Calculations on Ca₃MgN₂ (C2/m) with r2SCAN+rVV10 yield a Vzz(Mg) of 2.41 ×10²¹ V/m², an asymmetry parameter of the electric field gradient at Mg of 0.10, a magnitude of the Mg quadrupole coupling constant of 11.6 MHz and a highest zero-field quadrupole resonance frequency of the Mg nuclei of 3.47 MHz.
With r2SCAN meta-GGA, we obtain for BaCaAu2Zn2 (P-3m1) an ε2^inter(0.5 eV) of 66, an ε2^inter(0.75 eV) of 30, an ε2^inter(1 eV) of 20, an ε2^inter(1.25 eV) of 22, an ε2^inter(1.5 eV) of 19 and an ε2^inter(2 eV) of 14.